Simulation summary

## V5Os (space group Cmmm)
MACE-MPA-0 (machine-learned potential) results
volume per atom: 13.6 Å3/atom